triclinic intermetallic Mg2Pt3Pd8 in P-1, no. 2, (010)-oriented surface, 11.8 Å slab
functional: r²SCAN
average nearest-neighbor distance ⟨dNN⟩: 2.705 Å
distance between the top and bottom atomic planes of the slab: 11.11 Å
shortest nearest-neighbor distance: 2.660 Å

orthorhombic SnIn2Pd2RhY3 in Amm2, no. 38, (010)-oriented surface, 19.7 Å slab
functional: r²SCAN
WF: 3.53 eV

orthorhombic strontium orthogermanate (Sr2GeO4) in Fddd, no. 70, (010)-oriented surface, 13.0 Å slab
functional: HSE06
average nearest-neighbor distance ⟨dNN⟩: 1.946 Å
distance between the top and bottom atomic planes of the slab: 12.37 Å
shortest nearest-neighbor distance: 1.745 Å

tetragonal intermetallic PdCu8 in I4/mmm, no. 139, (100)-oriented surface, 11.5 Å slab
functional: HISS
remark: doubtful: it includes the strain energy of another functional's geometry
surface energy σ: 1.53 J m⁻²